DFT results

NaAlSe2 (C2/c)
functional: HSE06
lattice parameter a: 8.737 Å
cell length b: 9.290 Å
c-axis length: 6.227 Å
mass per unit volume: 3.401 g/cm³
average nearest-neighbor distance: 2.534 Å
interaxial angle β in the conventional cell: 126.5 °

V5GaAl2 (I4/mmm), (100) surface, 3.7 Å film
functional: r2SCAN
specific surface energy: 2.14 J/m2

tetragonal Ti₄CO (I4₁md), (110) face, 4.9 Å thick
functional: LDA
remark: doubtful: it includes the strain energy of another functional's geometry
specific surface energy: 3.11 J/m2

beta′-Mg₉Si₅, Zn-for-Si substitution (Zn_Si) (site 2 of 3), substituted fraction x = 1/10
functional: r2SCAN
lattice parameter a: 7.155 Å
c-axis length: 12.26 Å
doped-site bond distance d_avg, averaged over the 7 nearest neighbours: 2.775 Å
change in average atomic volume: 0.152 %